* SnSiO4 (P2): PBE+D3 formation energy -1.9 eV/atom
* titanium dioxide (P4₂/nmc, No. 137): optB88-vdW formation energy -3.3 eV/atom [expt.: TiO2 (phase not stated): formation enthalpy = -939.7 kJ/mol (298.15 K)]
* Sr₂ZrRuO₆ (P4/mbm, No. 127): DFT-PBEsol (remark: doubtful: it includes the strain energy of another functional's geometry) formation energy -2.6 eV/atom
* Hg2SSe (P3m1): DFT (LDA) formation energy -0.2 eV/atom
* Cu₃CdGe₄O₈ (Pm, No. 6): r2SCAN+rVV10 (remark: doubtful: it includes the strain energy of another functional's geometry) formation energy -0.8 eV/atom
* V₃Mn₃Pb₂ (Pm, No. 6): DFT-r2SCAN (remark: doubtful: it includes the strain energy of another functional's geometry) formation energy 0.2 eV/atom
* NbNi (R-3m, No. 166): DFT-PBEsol formation energy 0.1 eV/atom [expt.: NbNi (phase not stated): formation enthalpy = -45.2 kJ/mol]
* WMoS₂Te₂ (P-6m2, No. 187): DFT (LDA) formation energy -0.6 eV/atom
* SrNi2Ag6In3 (P6/mmm): DFT-PBE formation energy 0.0 eV/atom
* ordered Mg₀.₅Zn₀.₅O (R-3m, No. 166): vdW-DF-cx formation energy -2.2 eV/atom
* Nb2TiO6 (P-3m1): DFT (LDA) (remark: doubtful: it includes the strain energy of another functional's geometry) formation energy -2.9 eV/atom
* Hf₂SiGeO₈ (Pmmm, No. 47): rSCAN (remark: doubtful: it includes the strain energy of another functional's geometry) formation energy -3.0 eV/atom
* Cd6SSe2Te3 (Cm): DFT-PBE formation energy -0.5 eV/atom
* CrNbC₂ (R-3m, No. 166): AM05 (remark: doubtful: it includes the strain energy of another functional's geometry) formation energy -0.2 eV/atom
* Ge₂BiSbSe₅ (R3m, No. 160): r2SCAN+rVV10 formation energy -0.2 eV/atom
* HfSi₃O₈ (P3, No. 143): SevenNet-0 (machine-learned potential) formation energy -3.0 eV/atom
* Fe₅Co₂MnPtNi (Pm, No. 6): SevenNet-l3i5 (machine-learned potential) formation energy -0.1 eV/atom
* WNbSi2 (R-3m): PET-OMat-S (machine-learned potential) formation energy 0.2 eV/atom
* Sr₂NiF₆ (Cmce, No. 64): PBE+U formation energy -3.6 eV/atom
* ordered Hf₀.₅Ti₀.₅S₂ (Pc, No. 7): MACE-MPA-0 (machine-learned potential) formation energy -1.3 eV/atom
* AuCuI₂ (P3m1, No. 156): WC formation energy 0.0 eV/atom
* chalcopyrite copper gallium diselenide: DFT-PBEsol (remark: doubtful: it includes the strain energy of another functional's geometry) formation energy -0.5 eV/atom [expt.: formation enthalpy = -316.6 kJ/mol]
* LaFe₉Ga₄B (I4/mcm, No. 140): DFT-PBE formation energy -0.2 eV/atom
* CoPdGe (P-62m): DFT (LDA) (remark: doubtful: it includes the strain energy of another functional's geometry) formation energy -0.3 eV/atom
* BaPbHfZrO₆ (Pmmm, No. 47): DFT (LDA) (remark: doubtful: it includes the strain energy of another functional's geometry) formation energy -3.3 eV/atom
* B₂AlP₂As (P3m1, No. 156): PET-MAD-S 1.6 (machine-learned potential) formation energy -0.3 eV/atom
* ordered SnS₀.₄Se₀.₆ (C2/m, No. 12): DFT-r2SCAN formation energy -0.4 eV/atom
* GdMoRe3Si2 (Pnnm): PBE+U formation energy -0.4 eV/atom
* CrAs₂P₂ (P2₁/c, No. 14): DFT-PBE formation energy -0.1 eV/atom
* Cu₂GaAlO₄ (C2/m, No. 12): DFT (LDA) formation energy -1.9 eV/atom
* Mg₂ScNbO₆ (P4/mmm, No. 123): DFT-PBEsol formation energy -2.5 eV/atom
* ordered W₀.₅Mo₀.₅Te₂, ultrathin sheet: rev-vdW-DF2 formation energy 0.0 eV/atom